silicon (100) surface in the 2×1 reconstruction with one chlorine atom bonded to each dimer atom, Al atom (bonded to H and 2 C, and to Cl of the surface) of intact adsorbed AlHMe2, surface coverage 0.85 nm⁻² by r²SCAN on r²SCAN+rVV10 geometries (remark: at best metastable, as a reacted form is lower) => ground-state Bader charge of Al 2.23 e, QTAIM charge of Al in the presence of the core hole, including the hole's charge 2.20 e, increase in the adsorbate's Bader electron population with the core hole (an overestimate of the charge transfer) 0.24
amorphous Al₂O₃ surface at a coverage of 7.2 OH per nm², surface Al atom (bonded to 4 O, and to N of the adsorbate; 1.0 Å below the adsorbate-free surface's top heavy atom) beside intact adsorbed Ta(NMe2)5, surface coverage 0.45 nm⁻² by r²SCAN on r²SCAN+rVV10 geometries (remark: one small patch, and a learned potential made the glass; the surface is metastable, as it has a lower form; partly dissociated, with a bond stretched by over 18%; at best metastable, as a reacted form is lower; a bond of the surface opens) => ground-state Bader charge of Al 2.49 e, QTAIM charge of Al in the presence of the core hole, including the hole's charge 2.88 e
Si₀.₅Ge₀.₅(100)-(2×1):Cl with one Cl per dimer atom, Al atom (in C4H10AlO; bonded to O and C, and to Cl of the surface) of reacted AlMe2(OiPr) (split into C4H10AlClO (with Cl from the slab, with no bond to the surface) and CH3 (on Ge)), surface coverage 0.82 nm⁻² by r²SCAN on r²SCAN+rVV10 geometries (remark: one random arrangement of the alloy; other products may be lower) => ground-state Bader charge of Al 2.33 e, QTAIM charge of Al in the presence of the core hole, including the hole's charge 2.48 e, increase in the adsorbate's Bader electron population with the core hole (an overestimate of the charge transfer) 0.36
bare GaN (101̄0) substrate, Al atom (in CH3AlCl; bonded to C and Cl, and to 2 N and Ga of the surface) of reacted AlMe2Cl (split into CH3AlCl (on Ga and N) and CH3 (on Ga)), surface coverage 1.01 nm⁻² by r²SCAN on r²SCAN+rVV10 geometries (remark: other products may be lower) => ground-state Bader charge of Al 2.34 e, QTAIM charge of Al in the presence of the core hole, including the hole's charge 2.42 e, increase in the adsorbate's Bader electron population with the core hole (an overestimate of the charge transfer) 0.45
RhSi in Pnma, Al migration by the vacancy mechanism, on Si's site, paired with a vacancy of Si, axes b < a < c by r2SCAN => net Bader charge of the Al atom in the transition state 2.06 e, magnetic moment of Al at the transition state 0 μ_B, saddle-point relaxation volume 0.0 Å^3, minimum Al-Rh distance at the transition state 2.40 angstrom, minimum Al-Si distance at the transition state 2.40 angstrom
AlN, Ti-Mg pair (TiAl–MgAl), net charge 0 e by r2SCAN => Bader effective charge of an individual Al atom at a distance of 3.8 Å from the defect center 2.40 e, Bader effective charge of an individual Al atom at a distance of 4.1 Å from the defect center 2.40 e, Bader effective charge of an individual N atom at a distance of 4.4 Å from the defect center -2.40 e, Al Bader charge (mean of 2 atoms, 4.4 Å from defect centre) 2.40 e, Al Bader charge (mean of 2 atoms, 4.5 Å from defect centre) 2.40 e
hydroxylated α-cristobalite SiO₂(101) (single silanols, 4.9 OH/nm²), Al atom (in C4H10AlO3; bonded to 2 C, and to 2 O of the surface) of the adsorbed product of the step O-AlEt2* + O3 → O-AlEt(CH2CH2-OOOH)* (earlier: AlEt3 monomer binds at O-H and loses Et as C2H6), surface coverage 0.61 nm⁻² by r²SCAN on r²SCAN+rVV10 geometries (remark: the product may have lower forms) => ground-state Bader charge of Al 2.37 e, QTAIM charge of Al in the presence of the core hole, including the hole's charge 2.55 e, increase in the adsorbate's Bader electron population with the core hole (an overestimate of the charge transfer) 0.23
TiSi2 in Cmcm, Al on Ti's site by r2SCAN => Bader charge on Al 2.09 e, μ(Al) 0 μ_B, relaxation volume 2.6 Å^3, d_min(Al-Si) 2.58 angstrom, d_min(Al-Ti) 3.25 angstrom
baddeleyite (ZrO₂), Y-Al pair (YZr–AlZr), charge -2, atom: Al with 6 O at 1.87 to 2.11 Å, part of the defect by r2SCAN => ground-state Bader charge of Al 2.52 e
Mo(110)/m-HfO₂(010)/Mo(110) stack with 5.6 extra O atoms per nm², added Al atom (bonded to 5 O at 1.79 to 2.06 Å; 3.3 Å into the monoclinic HfO2(010) from the electrode's outer plane) at Al on Hf's site (3.3 Å into the monoclinic HfO2(010) from the electrode's outer plane) in a stack by r2SCAN (remark: one small model of the interface; atoms move off their sites) => ground-state Bader charge of Al 2.58 e, change in the atom's electron count on creating its core hole, for bands within about 1 eV of the Fermi level 0.05
W(110)–amorphous Al₂O₃–W(110) junction with O added at an areal density of 6.2 nm⁻², Al atom (bonded to 4 O at 1.83 to 1.92 Å and 1 W at 3.22 Å; 2.0 Å from the defect's centre; 2.8 Å into the amorphous Al2O3 from the electrode's outer plane) at an O vacancy (1.4 Å outside the electrode's outer plane) in a stack by r2SCAN (remark: one small model of the interface; the stack has a lower, rebuilt form) => ground-state Bader charge of Al 2.45 e, change in the atom's electron count on creating its core hole, for bands within about 1 eV of the Fermi level 0.08
bare monoclinic HfO2(001), Al atom (bonded to 3 C, and to O of the surface) of intact adsorbed AlEt3, coverage 0.95 per nm² by r²SCAN on r²SCAN+rVV10 geometries (remark: the surface is metastable, as it has a lower form; at best metastable, as a reacted form is lower) => ground-state Bader charge of Al 2.32 e, QTAIM charge of Al in the presence of the core hole, including the hole's charge 2.41 e, increase in the adsorbate's Bader electron population with the core hole (an overestimate of the charge transfer) 0.22
clean Al(111), surface Al atom (bonded to 8 Al, and to O of the adsorbate; level with the adsorbate-free surface's top heavy atom; one of 2 alike) beside the adsorbed product of the step OMe* → H2C=O* + H* (earlier: OMe is adsorbed alone), surface coverage 0.91 nm⁻² by r²SCAN on r²SCAN+rVV10 geometries (remark: the product may have lower forms) => ground-state Bader charge of Al 0.61 e, QTAIM charge of Al in the presence of the core hole, including the hole's charge -0.64 e
TiN(111) with a complete NH monolayer at the would-be N positions, Al atom (in AlCl2; bonded to 2 Cl, and to 2 N of the surface) of the adsorbed product of the step N-H* + AlCl3 → N-AlCl2* + HCl, surface coverage 1.08 nm⁻² by r²SCAN on r²SCAN+rVV10 geometries (remark: an idealized termination; the product may have lower forms) => ground-state Bader charge of Al 2.40 e, QTAIM charge of Al in the presence of the core hole, including the hole's charge 2.54 e, increase in the adsorbate's Bader electron population with the core hole (an overestimate of the charge transfer) 0.62